Calculated properties

## In2 Mg1 N4 Si1 (space group I4̄2m, #121), biaxially strained by +1.6% in the (001) plane
r2SCAN results
computed band gap: 1.61 eV

## Po1 Se3 (space group Im3̄m, #229), biaxially strained by +0.75% in the (001) plane
HSE06 results
computed band gap: 0.00 eV